When In2Ir5GeB2 in P4/mbm is calculated with r2SCAN, the mean atomic volume is 13.7 Å3/atom.
We ran r2SCAN+U on Cr2CuO7 in Cmcm and found that its formation enthalpy is -1.43 eV/atom.
We ran r2SCAN on rhombohedral NaAsF6 in R-3 and found that its EST(h⁺) is 1.82 eV and its separation between the STH level and the top of the valence band is 4.56 eV.
When GaCsSe2-mC16 is calculated with HSE06, the calculated Eg is 3.54 eV.
We ran r2SCAN on ScFeP in Pnma and found that its highest magnetic moment on any atom is 2.44 Bohr magnetons, its μ_0M_s is 0.54 T, its magnitude of the spin polarisation P at the Fermi energy is 69 % and its energy by which FM order is favored over the best competing order is 48 meV per magnetic atom.
When CuSbS2 in C2/m is calculated with PBE, the mass per unit volume is 4.74 g cm⁻³ and the cohesive energy per atom is 3.31 eV/atom. In the lab, CuSbS2 (orthorhombic, Pnma) shows a density of 4.98 g/cm³.
We ran r2SCAN+rVV10 on half-Heusler LuNiSb in F-43m and found that its formation enthalpy is -0.97 eV/atom.
When Re5Si3 in I4/mcm is calculated with r2SCAN, the mass per unit volume is 15.59 g cm⁻³, the decomposition energy ΔEd (compound minus competing phases) is 168 meV/atom, the cohesive energy per atom is 6.57 eV/atom and the DOS at the Fermi level is 0.62 per eV per atom. Measurements on Re5Si3 (phase not stated) find a density of 15.44 g/cm³ (X-ray).
When anti-CdCl2-type Cs2O (gap: HSE06, wavelength: 589, thickness: 500) is calculated with PBE with spin-orbit coupling, by independent particles and with the shift to HSE06's gap, at long wavelengths, the static refractive index (independent-particle approximation with spin-orbit coupling) is 2.06 and the independent-particle birefringence in the long-wavelength limit including SOC is 0.001.
When Sr2Pd6Sb in C2/m is calculated with r2SCAN, the mass per unit volume is 8.57 g cm⁻³, the decomposition energy ΔEd (compound minus competing phases) is 32 meV/atom, the cohesive energy per atom is 4.02 eV/atom and the DOS at the Fermi level is 0.51 per eV per atom.
When HfO2: polar orthorhombic HfO2 with 1 O and 2 Ti added, and 2 Hf removed, in charge state −2, structure c98857 is calculated with our DFT code (PBEsol), the E − E_start is -0.15 eV.
We ran PBE on a (110)-oriented surface of fluorite-type NiSi2 (NM calculation) and found that its work function Φ is 4.59 eV. In the lab, NiSi2 (Fm-3m) shows a work function of 5.03 eV.
We ran PBE barriers and bonds in kinetic Monte Carlo on Pd on Pd(100), at 390 K and 0.001 ML/s and found that its log10 island density (cm^-2) is 12.09 and its uncovered seed fraction at 1 ML is 9.69 %.
When Nb2MoGaN in Cmcm is calculated with r2SCAN, the formation enthalpy is -0.61 eV/atom.
We ran VASP (PBEsol) on MoS2, doped with 10^20.62 cm⁻³ P, grown at 1100 °C with anion share 0.75 and 10^0 bar of hydrogen (remark: hydrogen from H2 or its compound with the anion, whichever gives it the lower chemical potential) and found that its log10 of the p-type carrier density in 1/cm³ is 20.32, its log₁₀ of the charge carried by compensating defects in e per cm³ is 20, its log₁₀ solid solubility (cm⁻³) is 18.79 and its dopant chemical potential relative to saturation is 0.784 eV.
We ran r2SCAN+rVV10 on CdSr3F8 in Pm-3m and found that its EST (electron) is 0.89 eV and its separation between the self-trapped electron level and the bottom of the conduction band is 3.02 eV.
We ran r2SCAN on RuCO3 in R-3c and found that its magnetic moment per atom is 0.00 μB/atom.
When Bi2CeCaO6 in P-1 is calculated with r2SCAN, the decomposition energy ΔEd (compound minus competing phases) is 69 meV/atom.
We ran PBE on Pt3Si in Pm-3m and found that its mean atomic volume is 14.9 Å3/atom.
When the (110) surface of tetragonal GeS2 in I-42d is calculated with r2SCAN+rVV10, the specific surface energy is 0.60 J/m2.
When AlBiTeO6 in P312 is calculated with r2SCAN+D4, the calculated Eg is 3.13 eV.
We ran r2SCAN+rVV10 on TiCu4S4 in P-43m and found that its mean atomic volume is 16.9 Å3/atom.
We ran r2SCAN on TaDyO4 in P2/c and found that its mass per unit volume is 9.24 g cm⁻³ and its decomposition energy ΔEd (compound minus competing phases) is -71 meV/atom.
When ZnMgBaI6 in Pc is calculated with r2SCAN+rVV10, the mean atomic volume is 38.7 Å3/atom.
We ran r2SCAN+rVV10 on a (211)-oriented surface of Pt3YS4 in Pm-3n and found that its work function Φ is 4.97 eV.
We ran r2SCAN+rVV10, against HSE06's band edges on the point defect Sb_Te in ZnMgTe2 in I-42d and found that its donor transition level below the conduction band minimum is 2.79 eV, its dopant acceptor level above the valence band maximum is 0.97 eV and its energy separation between the deepest defect level and the nearest band edge is 0.97 eV.
We ran r2SCAN+rVV10 on beta-TaON in P21/c and found that its formation enthalpy is -2.24 eV/atom.
We ran r2SCAN+rVV10 on Ni4ThCsGe4 in P4/mmm and found that its mean atomic volume is 19.9 Å3/atom.
When Pd3Rh on Rh/Pt(111) with an applied strain of +2% is calculated with RPBE, the center of the d band is -1.97 eV.
When La2ThC2 in P-3m1 is calculated with the learned potential PET-MAD, at its own relaxed structure and not DFT's, the equilibrium volume predicted by a machine-learned interatomic potential is 23.55 Å3/atom, the MLIP formation energy (MLIP-relaxed structures) is -0.299 eV/atom and the formation energy with respect to competing phases, with relaxations and energies from the same ML interatomic potential is 14 meV/atom.
We ran VASP (r2SCAN) on GaP (dopant: Be, dopant density: 1×10¹⁵/cm³, applied strain: +0.5%) (remark: the next with an even envelope) and found that its separation from the next energy level is 28.9 meV.
When the point defect F_O in SnK4O4 in P-1 is calculated with the study of a defect in HSE06 (on r2SCAN's structures), the HSE06 defect acceptor level above the VBM is 3.26 eV, the deepest defect transition level measured from the nearer of the VBM and CBM (HSE06) is 0.75 eV and the HSE06 donor level below the CBM is 0.75 eV.